DFT results

Compound, System, Functional, Remark, Distance from the attacked Si to the leaving C [Å], Distance from the attacked Si to the molecule's O [Å], Distance from the molecule's O to the transferred H [Å], Distance from the leaving C to the transferred H [Å]
"amorphous Si36N22C28H54 (SiCN:H, [H] = 39 at.%)", "reaction Si-CH3 + H2O → Si-OH + CH4 of one molecule with one Si-CH3 bond, initial state with the molecule next to the bond, one site chosen for a low-lying TS, bond length 1.86 Å, attacked Si neighbors: 3 N + 1 C, leaving C neighbors: 3 H + 1 Si, angles to the bond: 109°, 112°, 113°", r2SCAN+rVV10, the glass is a bond-switching model, 1.87, 4.82, 0.97, 2.94